Simulation summary

According to LAK, monoclinic As4 Mg4 Rb1 Y1 (P2/m) has an orientationally averaged effective hole mass (harmonic average) of 0.292 m_e. At the PBEsol level, trigonal Al2 Ga1 N3 (P3m1) (+4.5% shear strain between [11-20] and [1-100]) (remark: doubtful) shows an orientationally averaged effective hole mass (harmonic average) of 0.582 m_e. According to PBE+D3(BJ), rhombohedral In1 S6 Sb3 (R3m) (+4.5% shear strain between [11-20] and [1-100]) has an orientationally averaged effective hole mass (harmonic average) of 0.754 m_e, a strain energy of 4.042 meV/atom and a σ$_{shear}$ of 1.219 GPa. At the LDA level, K2VNbO6 (Fm-3m) (remark: doubtful) shows an orientationally averaged effective hole mass (harmonic average) of 1.379 m_e. At the LDA level, a freestanding sheet of Cd1 O4 Sn3 (+2% uniaxial strain in its plane, at right angles to a shortest lattice vector) (remark: doubtful) shows an orientationally averaged effective hole mass (harmonic average) of 3.178 m_e. According to PBEsol, K4InTaCl12 (R-3m) (+3% biaxial strain in the (0001) plane) has an orientationally averaged effective hole mass (harmonic average) of 2.308 m_e, a strain energy of 2.078 meV/atom and a mean in-plane stress σ$_∥$ (positive = tensile) of 0.550 GPa. At the optB88-vdW level, a freestanding sheet of Ge5 Pb3 S3 Se5 shows an orientationally averaged effective hole mass (harmonic average) of 0.340 m_e. At the PBE level, tetragonal In1 N4 Sc2 Y1 (I4/mmm) (-1.6% uniaxial strain along [110]) (remark: doubtful) shows an orientationally averaged effective hole mass (harmonic average) of 0.433 m_e. At the PBE level, HfZrO4 (Pmmn) (at 4.5 GPa) (remark: doubtful) shows an orientationally averaged effective hole mass (harmonic average) of 1.138 m_e. According to PBE, a freestanding sheet of Bi1 Sb5 Te9 (+1% uniaxial strain along a shortest lattice vector) has an orientationally averaged effective hole mass (harmonic average) of 0.610 m_e, a strain energy of 0.548 meV/atom and a uniaxial membrane stress (negative in compression) of 0.534 N/m. According to r2SCAN, tetragonal Ba1 O6 Pb1 Sn2 (P4/mmm) (remark: doubtful) has an orientationally averaged effective hole mass (harmonic average) of 1.488 m_e. At the PBE+D3(BJ) level, triclinic Be4 Br3 I5 (P1) (at 1.5 GPa) (remark: doubtful) shows an orientationally averaged effective hole mass (harmonic average) of 0.879 m_e. At the PBE level, tetragonal Hf1 O4 Sn1 (P$\bar{4}$m2) shows an orientationally averaged effective hole mass (harmonic average) of 1.855 m_e. According to r2SCAN, monoclinic Al3 In1 N6 Sc2 (Cm) (-4.5% biaxial strain in the (001) plane, other dimensions held) has an orientationally averaged effective hole mass (harmonic average) of 0.737 m_e, a strain energy of 81.85 meV/atom and a mean in-plane stress σ$_∥$ (positive = tensile) of -31.69 GPa. According to r2SCAN, rutile germanium(IV) oxide (P4$_2$/mnm) has an orientationally averaged effective hole mass (harmonic average) of 1.293 m_e. At the PBEsol level, Sr2HfTiO6 (Pmm2) (remark: doubtful) shows an orientationally averaged effective hole mass (harmonic average) of 1.442 m_e. According to LDA, monoclinic Al3 As4 Ga1 (Cm) has an orientationally averaged effective hole mass (harmonic average) of 0.230 m_e. According to PBE, rhombohedral Al1 Ga1 O6 Sc2 (R3) (remark: doubtful) has an orientationally averaged effective hole mass (harmonic average) of 1.322 m_e. At the PBE+D3(BJ) level, alpha-quartz silicon(IV) oxide (P3$_1$21) (-1.5% biaxial strain in the (0001) plane, other dimensions held) (remark: doubtful) shows an orientationally averaged effective hole mass (harmonic average) of 3.330 m_e. At the PBE level, Mg3Zn5O8 (Pm) shows an orientationally averaged effective hole mass (harmonic average) of 0.831 m_e. According to WC, orthorhombic barium metatitanate (BaTiO$_3$) (C222$_1$) (+1.5% uniaxial strain along [001]) has an orientationally averaged effective hole mass (harmonic average) of 1.802 m_e. According to rev-vdW-DF2, WMo3Te8 (P-6m2) (+1% uniaxial strain along [0001]) (remark: doubtful) has an orientationally averaged effective hole mass (harmonic average) of 0.639 m_e. According to LDA, monoclinic silicon(IV) bromide (SiBr$_4$) (P2$_1$/c) (+0.5% biaxial strain in the (100) plane) has an orientationally averaged effective hole mass (harmonic average) of 2.321 m_e. At the PBEsol level, orthorhombic Ge1 Na2 O2 (P2$_1$2$_1$2$_1$) shows an orientationally averaged effective hole mass (harmonic average) of 2.044 m_e, an isotropic shear modulus μ (Hill approximation) of 27.89 GPa, an E$_{Hill}$ of 68.19 GPa, a ν$_H$ of 0.223 and a longitudinal sound velocity v$_l$ (polycrystalline) of 4.802 km s⁻¹. At the SCAN level, tetragonal Pb5 S1 Te4 (I4/mmm) (at 2 GPa) shows an orientationally averaged effective hole mass (harmonic average) of 0.110 m_e. According to PBE, orthorhombic Al1 As3 Ga5 P3 (Pmm2) (-1% uniaxial strain along [001]) has an orientationally averaged effective hole mass (harmonic average) of 0.177 m_e. At the GFN1-xTB (tight binding) level, WMoS2Se2 (P3m1) (+0.5% biaxial strain in the (0001) plane) shows an orientationally averaged effective hole mass (harmonic average) of 0.642 m_e, a strain energy of 0.569 meV/atom and a mean in-plane stress σ$_∥$ (positive = tensile) of 1.012 GPa. According to r2SCAN, orthorhombic cadmium metasilicate (CdSiO$_3$) (Pmn2$_1$) (on the lattice of ZnSiO3) (remark: doubtful) has an orientationally averaged effective hole mass (harmonic average) of 2.424 m_e. According to GFN1-xTB (tight binding), rhombohedral Ge2 Si3 (R3m) has an orientationally averaged effective hole mass (harmonic average) of 0.200 m_e. According to PBEsol, monoclinic Al3 In1 S6 (Cm) (remark: doubtful) has an orientationally averaged effective hole mass (harmonic average) of 0.951 m_e. At the PBEsol level, cubic Al4 Mg1 O8 Zn1 (F$\bar{4}$3m) (+0.75% biaxial strain in the (111) plane) shows an orientationally averaged effective hole mass (harmonic average) of 1.047 m_e, a strain energy of 1.250 meV/atom and a mean in-plane stress σ$_∥$ (positive = tensile) of 3.148 GPa. According to PBE, orthorhombic perovskite barium zirconium trisulfide (+1.5% biaxial strain in the (010) plane) has an orientationally averaged effective hole mass (harmonic average) of 0.370 m_e.